DFT results

BaPbFeBiO6 (space group F-43m), spins alternating (001) planes by DFT-LDA -> magnetization M 0.00 μ_B/atom
PbRu$_3$O$_8$ (space group C2/m), uniaxial [001] strain of -3% by WC -> density of states N(E) averaged over approximately E$_F$ ± 0.4 eV 0.584 states/eV per atom
NaBiSe$_2$ (space group R-3m) by r2SCAN meta-GGA -> average volume per atom 26.8 Å3/atom
Mg3Ag2Te4 (space group P-43m) by LAK -> bulk modulus 37 GPa
MgAgAs-type ErNiSb, (001) plane strained biaxially by -2.25%, remaining dimensions unchanged by GGA-PBEsol -> magnetization M 0.95 μ_B/atom
H3AlO3 (space group P212121), +1% biaxial strain in the (001) plane by GGA-PBE -> E$_{strained}$ − E$_{unstrained}$ 0.686 meV per atom, mean in-plane normal stress in the tension-positive convention 2.247 GPa
CuAgCl$_2$ (space group P-4m2) by GGA-PBEsol -> average volume per atom 21.6 Å3/atom
Y$_6$ScAlN$_8$ (space group C2/m), -0.5% (001) biaxial strain by GGA-PBEsol -> E$_{strained}$ − E$_{unstrained}$ 0.860 meV per atom, mean in-plane normal stress in the tension-positive convention -1.963 GPa